Simulation summary

orthorhombic BaPbSr2Hf2S8 [Amm2] by PET-OMat-S (machine-learned potential) (remark: doubtful: the cell and its end members may not have kept one structure) -> mixing energy relative to BaSrHfS4 and PbSrHfS4 in the Cmmm structure -2.773 meV atom⁻¹